Calculated properties

Q: What does LAK on r2SCAN geometries give for an In atom (bonded to 5 O at 2.01 to 2.27 Å) in amorphous indium zinc oxide with an atomic In:Zn ratio of 1:2 (undefected host, quenched structure no. 2) (remark: such values missed their lab check, which had only other elements; a learned potential made the glass)?
A: The quadrupole coupling constant C_Q of ¹¹⁵In is -204 MHz.

Task: estimate the LAK on r2SCAN geometries result for an In atom (neighbours O at 2.00, 2.11, 2.20 and 2.23 Å; H at 1.84 Å; nearest metal Zn at 3.17 Å; 1.84 Å from the defect) at an O vacancy holding two H (charge +2; as one H on metal and a hydroxyl; the missing O was bonded to 4 In; nearest metals In at 1.9 Å, In at 2.2 Å, In at 2.3 Å, In at 2.3 Å and Zn at 3.5 Å) in amorphous indium zinc oxide with an atomic In:Zn ratio of 1:1 (remark: such values missed their lab check, which had only other elements; a learned potential made the glass).
Answer: quadrupole coupling constant C_Q of ¹¹⁵In -192 MHz and quadrupole asymmetry parameter η 0.33

Task: estimate the HSE06 on r2SCAN geometries result for an In atom (bonded to 5 O; 2.18 Å from the defect) at an O vacancy holding one H (charge +1; as H on metal; the missing O was bonded to 2 In, 1 Ga and 1 Zn; nearest metals Ga at 1.6 Å, Zn at 2.0 Å, In at 2.2 Å, In at 2.6 Å and Zn at 3.3 Å) in amorphous InGaZnO4 (cooled at 3 K/ps) (remark: such values missed their lab check, which had only other elements; a learned potential made the glass).
Answer: quadrupole coupling constant C_Q of ¹¹⁵In 224 MHz

Task: estimate the r2SCAN result for an In atom (bonded to 5 O; 3.22 Å from the defect) at interstitial H (charge -1; as a hydroxyl; nearest metals In at 2.6 Å, In at 2.6 Å, In at 2.8 Å, In at 2.9 Å and In at 3.0 Å) in amorphous In-Ga-Zn-O (In:Ga:Zn = 10:1:1) (remark: such values missed their lab check, which had only other elements; a learned potential made the glass; it may ionize in a larger cell; metals trap two of the electrons, and in HSE06 such forms are almost never as stable as charge +1; includes a lasting rearrangement of the glass).
Answer: quadrupole coupling constant C_Q of ¹¹⁵In 223 MHz and quadrupole asymmetry parameter η 0.54